Formula	Symmetry	Case	Method	D(E) averaged from about 0.4 eV below to about 0.4 eV above E_F [states/eV per atom]
Hf3ZrTi2N6	P4/mmm	neutral N vacancy (next to 2 Hf and 4 Ti), 48-atom cell	DFT (LDA)	0.388
AgAu₄Ni	P4/mmm, #123	-	DFT (LDA)	0.730